DFT results

DFT-r2SCAN gives TiRuO₄ [Cmmm] a G of 110 GPa and a modulus of elasticity of 288 GPa. DFT-r2SCAN predicts that BaAlSiH [P3m1] has a G of 42 GPa and a modulus of elasticity of 99 GPa.